DFT results

DFT-r2SCAN predicts that MgZrZnGa (Pmmm) has a free-carrier plasma frequency of 4.65 eV, an rms Fermi velocity ⟨v_F²⟩^(1/2) of 6.49 ×10⁵ m/s, an electrical resistivity times electron MFP of 16.1 ×10⁻¹⁶ Ω m², a minimum unscreened plasma frequency of 4.11 eV, a maximum Drude plasma frequency of 5.11 eV and a product of bulk resistivity and mean free path (ρ0λ) along the optimal axis of 13.7 ×10⁻¹⁶ Ω m².